At the r2SCAN level, Ti6BiSb [Pm-3] shows a formation energy from the elements of -0.3 eV per atom.
At the r2SCAN level, MgBe2O3 [P3m1] shows a formation energy from the elements of -2.7 eV per atom.
At the HSE06 level, Be1 F6 K1 Mn1 [C2/c] shows a formation energy from the elements of -3.0 eV per atom.
At the r2SCAN level, Cs2CuAuF8 [Immm] shows a formation energy from the elements of -2.1 eV per atom.